First-principles data

rhombohedral Ti₃Rh₄Zn (space group R3̄m, no. 166)
functional: DFT (r2SCAN)
mean net atomic charge of Ti from Bader analysis: 1.51 e
mean net atomic charge of Rh from Bader analysis: -1.19 e
mean net atomic charge of Zn from Bader analysis: 0.23 e